Computed values

Calculations on a lanthanum–carbon defect pair (La_Al–C_Al) in corundum (Al2O3) (charge +2, spin 1/2, about C1 symmetry, nucleus: Al with 6 O at 1.84 to 1.97 Å, 3.75 Å from the atom with the most spin) with r²SCAN on HSE06 geometries (remark: the isotropic part lacks core polarization) yield an isotropic ²⁷Al hyperfine coupling a of 12.0 MHz and an axial ²⁷Al hyperfine coupling b (A∥ = a + 2b) of 4.46 MHz.